Computed values

SnY4AsTe2 in P2/m / r2SCAN+rVV10 / ε_2^inter(0.5 eV) 2.1 / ε_2^inter(0.75 eV) 2.1 / ε_2^inter(1 eV) 3.0 / ε_2^inter(1.25 eV) 6.2 / ε_2^inter(1.5 eV) 8.4 / ε_2^inter(2 eV) 8.8
SnInPd6 in P4/mmm / r²SCAN / formation enthalpy -0.5 eV per atom
NiV3Ta2 in R-3m / r²SCAN / DOS at the Fermi level (SOC included) 1.06 per eV per atom / E_coh (SOC) 5.74 eV per atom
Mn3LiS4F2 in P-3m1 / r2SCAN+rVV10 / R(450 nm) 29 % / R(550 nm) 23 % / R(633 nm) 29 % / R(650 nm) 29 %
NaGe6As6 in C2/m / r²SCAN / elastic stiffness C46 3.0 GPa
KMnGa2(PO4)3·2H2O in C2/c / r2SCAN+U / m* of holes at 7° from the a-axis 24 m_0 / effective mass of holes in the b direction 49 m_0
Sn4Sb2P in R-3m / r2SCAN+rVV10 / DOS at the Fermi level 0.30 per eV per atom
InPt2Mg4Ge in P-6m2 / r²SCAN (remark: metallic, and in good metals electrons carry most of the heat) / K/μ 2.02 / longitudinal speed of sound 4.55 km s⁻¹ / transverse wave speed c_T 2.48 km s⁻¹ / Debye sound velocity v_D 2.77 km s⁻¹ / Debye temperature (Θ_D) 311 K / lower limit of lattice thermal conductivity 0.75 W m-1 K-1
Ga6IrCoBa2 in R-3m / r²SCAN / bulk elastic modulus 81 GPa
Mg2AsO4F in Cc / r²SCAN / r2SCAN E_g w/o SOC 4.82 eV
Pu2Te4O11Cl2 in P-1 / r²SCAN / ρ_calc 5.84 g cm⁻³
Zn17Gd2 in P6_3/mmc, gadolinium-155 Mössbauer spectra / r²SCAN / mean isomer shift δ with respect to a source in SmPd3 0.60 mm/s